Benchmark for YGe2 (P6/mmm)

Lattice constant a
- calculated, r2SCAN: 4.363 Å
- calculated, PBEsol: 4.345 Å
- calculated, LDA: 4.305 Å
- experiment: 3.935 Å (AlB2 type)

Lattice constant c
- calculated, r2SCAN: 3.913 Å
- calculated, PBEsol: 3.839 Å
- calculated, LDA: 3.808 Å
- experiment: 4.139 Å (AlB2 type)